First-principles data

1. Pb3Si3N8 in Pm: PET-OMat-S (machine-learned potential) (remark: without LO-TO splitting) highest-frequency Γ mode without LO–TO splitting 976 1/cm
2. HfTa in R-3m: PBE ρ 14.94 g/cm³, mean nearest-neighbor separation 2.957 angstrom, lattice parameter a 9.653 angstrom, c 5.941 angstrom
3. Ga<sub>2</sub>AlAsSb<sub>2</sub> in Imm2: PET-MAD-S 1.6 (machine-learned potential) lowest Γ-point phonon frequency excluding acoustic modes (imaginary reported as negative) 61.11 1/cm
4. PbTi<sub>2</sub>SnO<sub>6</sub> in P4/mmm, pressurized to 1.5 GPa: PBE V/N 12.2 Å³ per atom